Compound; Symmetry; Case; Method; Formation energy [eV per atom]
TiScB4; P6/mmm; superlattice with 2/2 periodicity; PET-OMAD-S (machine-learned potential); -1.01
PbGeO4; I-4m2; -; PBEsol; -1.14
AlInSc2N4; Pm; -; PBEsol; -1.24
Sn2Li2Se3; C2/m; -; PET-OMAD-S (machine-learned potential); -0.75